Calculated properties

HISS gives Sn on Ga's site with added F near the interface of amorphous HfO2 on amorphous InGaZnO4 (6.2 Å into the amorphous InGaZnO4 from interface 1) (remark: one site in one model; shallow levels aren't counted) a stable charge state across the a-InGaZnO₄ band gap of 0.00 e. r2SCAN meta-GGA gives C on O's site with added H near the interface of amorphous SiO2 on amorphous InGaZnO4 (1.7 Å into the amorphous InGaZnO4 from interface 1) (remark: one site in one model; shallow levels aren't counted; the passivant doesn't stay bonded at the defect; a nearby site is lower; a lower state of another sort isn't counted; includes a wider rearrangement of the stack; its depth differs with its charge) a stable charge state across the a-InGaZnO₄ band gap of 7 e. HISS gives Al_Ga point defect close to the interface of amorphous Al₂O₃ on amorphous InGaZnO₄ (at a depth of 0.4 Å in amorphous InGaZnO₄ from interface 1, 4-fold coordinated by O) (remark: one site in one model; shallow levels aren't counted) a stable charge state across the a-InGaZnO₄ band gap of 0.00 e.